HSE06+D3 gives CrMgC2O6 in C2/m a heat of formation of -1.87 eV per atom.